Simulation summary

formula	space group	case	method	remark	result
imiterite (Ag2HgS2)	P21/c	(100) surface, 11.6 Å film	DFT-HSE06	-	calculated Eg^dir 1.738 eV
Zr3RhNi2Ga3	P-62m	(10-10) surface plane, 6.0 Å thin film	MACE-MPA-0 (machine-learned potential)	-	γ_surf 1.95 J m⁻²
TiAg3Zn12	P4/mmm	Al substituting for Zn (site 2 of 5), 4.17% Al	DFT-HSE06	-	DOS within ~0.4 eV of EF 0.256 states/eV per atom
La3W2N6	I4/mmm	(101) surface plane, 11.7 Å thin film	DFT-HSE06	doubtful: it includes the strain energy of another functional's geometry	γ_surf 1.24 J m⁻²